| crystal | symmetry | system | theory | net spin on all the Mg atoms [electrons] | net spin on all the O atoms [electrons] | net spin on all the Pb atoms [electrons] |
|---|---|---|---|---|---|---|
| MgO | Fm-3m | Pb on Mg's site, charge +1, spin 1/2, about Oh symmetry | r2SCAN on HSE06 geometries | 0.03 | 0.69 | 0.28 |